Simulation summary

Pb<sub>2</sub>OSe (P4/nmm), (103)-oriented surface
functional: r2SCAN meta-GGA
remark: perhaps lowered by a distortion
γ<sub>surf</sub>: 0.18 J/m^2

Zr<sub>4</sub>AlSnC<sub>2</sub> (P-6m2)
functional: r2SCAN meta-GGA
modulus of rigidity (G): 95 GPa
tensile modulus: 231 GPa

In<sub>5</sub>As<sub>3</sub>S<sub>3</sub> (Pmm2)
functional: r2SCAN meta-GGA
bulk modulus: 35 GPa

Mg<sub>2</sub>Ni<sub>3</sub>O<sub>5</sub> (Immm)
functional: r2SCAN+U
ΔE<sub>f</sub>: -1.96 eV atom⁻¹

V<sub>5</sub>GaC<sub>2</sub> (Immm), (011)-oriented surface
functional: r2SCAN+rVV10
electron work function: 4.03 eV

BaMnSe<sub>2</sub> (Pnma)
functional: HSE06 hybrid DFT
theoretical band gap E<sub>g</sub>: 2.65 eV

LaMnSbO (P4/nmm)
functional: Boltzmann equation in r2SCAN
off-diagonal share of κ<sub>lat</sub> at 300 K with the r2SCAN meta-GGA: 1.29 %
mean fractional phonon linewidth ⟨Γ/ω⟩ at T = 300 K from r²SCAN: 1.5 %

Li<sub>2</sub>MgO<sub>2</sub> (P-3m1)
functional: a model fitted to full electron-phonon transport (PBEsol, on bands fitted to HSE06's)
peak directionally averaged thermoelectric power factor for electrons, predicted by a model fit to full matrix elements: 4.9 μW/(cm K²)

MgCu2-type ZrZn<sub>2</sub>, (110)-oriented surface
functional: r2SCAN meta-GGA
γ<sub>surf</sub>: 1.74 J/m^2

CuBe<sub>2</sub>GaTe<sub>4</sub> (I-42m)
functional: AMSET without the carriers' screening of phonons (r2SCAN's bands fitted to HSE06's, with spin-orbit coupling)
relative contribution of polar optical phonons to hole scattering in the pure crystal at 600 K: 93 %
thermoelectric power factor (PF) anisotropy ratio, best/worst axis, with hole doping optimized for the best axis (AMSET, T = 600 K): 1.0
peak thermoelectric power factor (PF) for holes along the most favorable axis calculated with AMSET at 600 K: 22.3 μW/(cm K²)
σ (p = 10¹⁹ cm⁻³, 600 K, AMSET): 102 S/cm
AMSET carrier mobility at a p-type doping level of 10¹⁹ cm⁻³ and T = 600 K: 64 cm²/(V s)

Mg<sub>3</sub>MnTe<sub>4</sub> (P-3m1)
functional: r2SCAN meta-GGA
average volume per atom: 26.0 A^3/atom

TaW<sub>3</sub> (Fm-3m), (110)-oriented surface
functional: r2SCAN meta-GGA
electron work function: 4.78 eV

NdThSb2 (I41/amd)
functional: r2SCAN+rVV10
density: 7.99 g cm⁻³
energy relative to competing phases: -3 meV/atom
electronic density of states at the Fermi level N(E<sub>F</sub>): 0.43 per eV per atom

Sc2InS (P63/mmc), (20-21) surface
functional: r2SCAN meta-GGA
γ<sub>surf</sub>: 1.00 J/m^2

SnS<sub>2</sub> (P4<sub>2</sub>/nmc)
functional: PBEsol, with HSE06's band energies
p-type weighted mobility μ<sub>p</sub>(m<sub>d</sub>*/m<sub>0</sub>)^(3/2): 85 cm²/(V s)
μ<sub>h</sub> ⊥ c (tetragonal, trigonal or hexagonal): 6 cm²/(V s)

ordered ZnTe<sub>0.5</sub>S<sub>0.5</sub> (I-42d)
functional: G0W0 from r2SCAN (with r2SCAN's spin-orbit coupling added)
theoretical G0W0+SOC direct band gap: 2.75 eV
theoretical energy difference between the lowest direct and fundamental quasiparticle gaps (G₀W₀ including spin–orbit coupling): 0.00 eV